[r2SCAN+U+rVV10] Rb₃Mo₂Cl₉ (space group P6₃/mmc): B0 = 18 GPa
[DFT (r2SCAN)] FeZn (space group P4/mmm): magnetization M = 1.26 μ_B/atom
[r2SCANh] Ga₂₈Al₃AsO₄₈ (space group P1): mass density = 5.74 g cm⁻³, energy relative to competing phases = 27 meV atom⁻¹
[r2SCANh] La₂₄In₇AlO₄₈ (space group Cm): heat of formation = -3.29 eV/atom
[DFT (r2SCAN)] Sr2Ir3O8 (space group C2/m): elongation ratio of the Wulff shape = 1.23, degree of flatness of the equilibrium particle shape = 1.18, relative area of the most exposed facet family in the Wulff construction = 29 %, area-averaged γ of the equilibrium crystal shape (ECS) = 1.00 J m⁻², E_form (5 nm NP) = -1.496 eV/atom, particle sphericity from the Wulff construction = 0.91
[DFT (r2SCAN)] Sc3ZrO6 (space group P21/m): mass density = 4.83 g cm⁻³, energy relative to competing phases = 70 meV atom⁻¹, cohesion energy = 7.16 eV/atom, total density of states (TDOS) at EF = 0.06 per eV per atom
[DFT (r2SCAN)] NaY4Se5 (space group Immm): heat of formation = -2.01 eV/atom
[DFT (r2SCAN)] CaGdPt4 (space group F-43m): mass density = 14.44 g cm⁻³, energy relative to competing phases = 5 meV atom⁻¹, cohesion energy = 5.89 eV/atom, total density of states (TDOS) at EF = 0.72 per eV per atom
[DFT (r2SCAN)] AuP₂ (space group P2₁/c): mass density = 7.48 g cm⁻³, energy relative to competing phases = 81 meV atom⁻¹, cohesion energy = 3.45 eV/atom
[hybrid DFT (HSE06)] Sc₄C₃ (space group I4̄3d): calculated band gap Eg = 1.01 eV
[r2SCAN+rVV10, without spin-orbit coupling, over all directions] LiSr₂ReN₄ (space group P2₁/m): electron band mass = 0.81 m0
[the study of a defect (r2SCAN, against HSE06's band edges)] antifluorite dimagnesium silicide, Fe interstitial (Feᵢ): defect formation energy at mid-gap under the most favorable growth conditions = 1.57 eV, ΔEf of the interstitial (EF at mid-gap, μ of the pure element) = 1.48 eV